Computed values

When Mg₄KPAs₂ (P4/mmm) (under an applied pressure of 1 GPa) is calculated with LDA, the directionally averaged hole effective mass (harmonic mean) is 0.606 m₀.
When C₃BrN (P2₁/m) is calculated with rev-vdW-DF2, the directionally averaged hole effective mass (harmonic mean) is 1.420 m₀.
When CsMg₂I₅ (cesium magnesium iodide) (C2) is calculated with r²SCAN (remark: doubtful), the directionally averaged hole effective mass (harmonic mean) is 2.676 m₀.
We ran r2SCAN+D4 on C₇H₈N₄Te (P2₁) (remark: doubtful) and found that its directionally averaged hole effective mass (harmonic mean) is 4.872 m₀.
When PS3F (Pc) is calculated with GLLB-SC, the directionally averaged hole effective mass (harmonic mean) is 1.565 m₀.
We ran LDA on Sn₂HfSSe₅ (P3m1) and found that its directionally averaged hole effective mass (harmonic mean) is 0.470 m₀.
We ran GLLB-SC on SiH₃Br (Cmc2₁) and found that its directionally averaged hole effective mass (harmonic mean) is 1.781 m₀.
When ScBiSe₃ (scandium bismuth selenide) (P2₁/m) is calculated with PBEsol, the directionally averaged hole effective mass (harmonic mean) is 0.463 m₀, the Hill shear modulus is 14.14 GPa, the VRH-averaged elastic modulus E is 36.34 GPa, the Poisson's ratio (Hill) is 0.285 and the longitudinal sound velocity vl (polycrystalline) is 2.797 km s⁻¹.